compound & system & theory & remark & mean Bader charge of the Si bonded to it (before the kick) [e] \\
\hline
clean Si(100)-p(2×2) (buckled dimers) + 6.8 HF/nm² & recoil ejection of H from the surface, H atom 1.88 Å below the topmost atom, with 1 H-Si bond to the surface, recoil along the outward surface normal, 1.18 nm² cell, 0 K & r²SCAN & Bader's method divides the host's own bonds unreliably & 0.71 \\